Computed values

| Formula | Case | Functional | Remark | Result |
|---|---|---|---|---|
| BuOH adsorbed on hydroxylated monoclinic HfO2(-111), with 2.3 terminal OH and 2.3 bridging OH per nm² | non-dissociative adsorption, θ = 0.76 nm⁻² | r2SCAN+rVV10 | - | net Bader charge on the adsorbate 0.02 e; vacuum level shift on adsorption -0.60 eV |
| COH_ads on rhodium (211) | - | rev-vdW-DF2 | - | net Bader charge on the adsorbate -0.20 e; work function change on adsorption (one adsorbate per 1.07 nm²) -0.16 eV; highest harmonic wavenumber of the adsorbate 3541 cm-1 |
| SiH4 adsorbed on bare Ge(100), with buckled dimers (p(2×2)) | coverage 0.78 per nm², intact | r2SCAN+rVV10 | - | net Bader charge on the adsorbate 0.03 e; vacuum level shift on adsorption -0.27 eV |
| XeF2 adsorbed on hydroxylated monoclinic ZrO2(-111), with 4.5 bridging OH per nm² | coverage 0.75 per nm², intact | r2SCAN+rVV10 | at best metastable, as a reacted form is lower in r2SCAN+rVV10 | net Bader charge on the adsorbate -0.01 e; vacuum level shift on adsorption -0.13 eV |
| cyclo[C(C(C)(CH2))CHCHC(CH2)CHCH](ads) on Ru(0001) | - | rev-vdW-DF2 | - | net Bader charge on the adsorbate -1.06 e; work function change on adsorption (one adsorbate per 1.59 nm²) -0.73 eV; highest harmonic wavenumber of the adsorbate 3085 cm-1 |
| hexafluoroacetylacetone (enol) adsorbed on bare cubic TaN(100), distorted | non-dissociative adsorption, θ = 0.65 nm⁻² | r2SCAN+rVV10 | the thin slab distorts; the surface is metastable, as it has a lower form | net Bader charge on the adsorbate -1.39 e; work function change on adsorption 0.54 eV |
| Ta(NMe2)5 adsorbed on bare RuAl(110) | coverage 1.00 per nm², intact | r2SCAN+rVV10 | at best metastable, as a reacted form is lower in r2SCAN+rVV10 | net Bader charge on the adsorbate -0.32 e; work function change on adsorption -1.67 eV |
| cyclo-CCCH2CHCHCHCHCH adsorbed on Cu(111) | - | rev-vdW-DF2 | - | net Bader charge on the adsorbate -0.69 e; work function change on adsorption (one adsorbate per 0.9 nm²) -0.97 eV; highest harmonic wavenumber of the adsorbate 3048 cm-1 |